formula & system & theory & remark & result \\
\hline
HCl/SiO2(0001) (α-quartz, 1.4 molecules nm⁻² adsorbed on the clean siloxane-bridged surface) & periodic surface cell, 1.44 nm² in area & r²SCAN+rVV10 & a rebuilt layer, which a real surface needn't reach & number of broken back bonds per cell 2 \\
bare Cu(111) & surface Cu atom (bonded to H and 9 Cu, and to Ge of the adsorbate; 0.1 Å above the adsorbate-free surface's top heavy atom; one of 2 alike) beside intact adsorbed GeH2, coverage 1.14 per nm² & r²SCAN+rVV10 & at best metastable, as a reacted form is lower & Cu-H bond distance 1.66 angstrom; length of the shortest copper–copper bond 2.49 angstrom; maximum Cu–Cu bond length 2.62 angstrom; Cu–Ge bond length to the adsorbate 2.55 angstrom \\